Formula, System, Functional, Remark, "Minimum segregation energy over all sites, relative to the most stable bulk Ru site (negative if bound) [eV]"
S at the (10-12)[1-210] symmetric tilt grain boundary in hcp Ru, areal solute density 1.46 atoms/nm², RPBE, the same calculation in r2SCAN missed its lab check, -1.32